Simulation summary

[PBEsol ΔSCF on r2SCAN+rVV10 geometries] amorphous Al2O3 surface at a coverage of 7.2 F atoms per nm², surface O atom (bonded to Mo of the adsorbate; 1.6 Å above the adsorbate-free surface's top heavy atom) beside reacted MoF6 (turned into F6MoO (with O from the slab, on Al)), at a coverage of 0.90/nm² (remark: its lab check passed, but had no case like this; one small patch, and a learned potential made the glass; the surface is metastable, as it has a lower form; other products may be lower; less sure, as electrons probably drifted into a level that the hole pulls down): O 1s core-level binding energy (CLBE, from the surface's pre-adsorption vacuum level, aligned to one measured peak) = 539.40 eV, O 1s binding energy shift relative to the substrate peak = 1.66 eV
[r2SCAN ΔSCF on r2SCAN+rVV10 geometries] amorphous SiO2 surface with OH at an areal density of 4.1 nm⁻², surface O atom (bonded to Si, and to C of the adsorbate; 2.3 Å below the adsorbate-free surface's top heavy atom) beside reacted C2H2 (inserted into a surface Si-O bond), at a coverage of 0.69/nm² (remark: its lab check passed, but had no case like this; one small patch, and a learned potential made the glass; the surface is metastable, as it has a lower form; other products may be lower): O 1s core-level binding energy (CLBE, from the surface's pre-adsorption vacuum level, aligned to one measured peak) = 538.69 eV, O 1s binding energy shift relative to the substrate peak = 0.49 eV, initial-state contribution to the O 1s core-level shift relative to the substrate peak = 0.67 eV, core-hole screening contribution to the O 1s BE shift relative to the substrate signal = -0.18 eV
[HSE06 ΔSCF on r2SCAN+rVV10 geometries] hydroxylated monoclinic HfO2(001), with 7.6 bridging OH per nm², surface O atom (bonded to 2 Hf, and to Mo of the adsorbate; 0.9 Å below the adsorbate-free surface's top heavy atom) beside the adsorbed product of the step O-H* + MoO2Cl2 → O-MoO2Cl* + HCl, coverage 0.95 per nm² (remark: its lab check passed, but had no case like this; the product may have lower forms): O 1s core-level binding energy (CLBE, from the surface's pre-adsorption vacuum level, aligned to one measured peak) = 534.76 eV, O 1s binding energy shift relative to the substrate peak = -0.55 eV
[r2SCAN ΔSCF on r2SCAN+rVV10 geometries] bare w-ZnO(10-10), surface O atom (bonded to 2 Zn, and to Hf of the adsorbate; 0.3 Å above the adsorbate-free surface's top heavy atom) beside the adsorbed product of the step Hf(NMe2)4 → Hf(NMe2)3* + NMe2*, at a coverage of 0.75/nm² (remark: its lab check passed, but had no case like this; the product may have lower forms): O 1s core-level binding energy (CLBE, from the surface's pre-adsorption vacuum level, aligned to one measured peak) = 535.64 eV, O 1s binding energy shift relative to the substrate peak = 0.17 eV, initial-state contribution to the O 1s core-level shift relative to the substrate peak = 0.27 eV, core-hole screening contribution to the O 1s BE shift relative to the substrate signal = -0.10 eV